First-principles data

MoN (molybdenum nitride) in No. 62, migration of the S interstitial, at rest S takes a site of N and pushes that atom out, in the fastest direction, along [010], under 1 bar of S2, as if the solution stayed dilute and no compound formed
functional: r2SCAN + harmonic transition-state theory
remark: not checked against measurements; the defect's cell may have distorted, which slightly raises its energy; the small cell strains the interstitial, raising its energy; the barrier along one axis is at rougher settings; a lower path may have been missed
log10 permeability in atoms/(m·s) at 100 °C: -91.5
log10 permeability in atoms/(m·s) at 400 °C: -43.2
log10 permeability in atoms/(m·s) at 800 °C: -20.7

ZrN in Fm-3m, B migration by the interstitial mechanism, at rest B takes a site of N and pushes that atom out, under 1 bar each of B2H6 and H2, as if the solution stayed dilute and no compound formed
functional: RPBE + harmonic transition-state theory on rescaled r2SCAN geometries and vibrations
remark: not checked against measurements
log10 permeability in atoms/(m·s) at 100 °C: -50.4
log10 permeability in atoms/(m·s) at 400 °C: -15.5
log10 permeability in atoms/(m·s) at 800 °C: 0.8

WSi2 in I4/mmm, P migration by the interstitial mechanism, on the way P takes a site of Si and pushes that atom out, in the fastest direction, along [001], under 1 bar of P2, as if the solution stayed dilute and no compound formed
functional: RPBE + harmonic transition-state theory on rescaled r2SCAN geometries and vibrations
remark: not checked against measurements; reaching this path from the most stable site may cost more
log10 permeability in atoms/(m·s) at 100 °C: -70.8
log10 permeability in atoms/(m·s) at 400 °C: -31.1
log10 permeability in atoms/(m·s) at 800 °C: -12.6

TaC (tantalum carbide) in No. 225, migration of the Br interstitial, at rest Br takes a site of C and pushes that atom out, under 1 bar each of HBr and H2, as if the solution stayed dilute and no compound formed
functional: r2SCAN + harmonic transition-state theory
remark: not checked against measurements; the small cell strains the interstitial, raising its energy; the small cell strains the saddle, raising its energy; a lower path may have been missed
log10 permeability in atoms/(m·s) at 100 °C: -194.3
log10 permeability in atoms/(m·s) at 400 °C: -100.3
log10 permeability in atoms/(m·s) at 800 °C: -56.6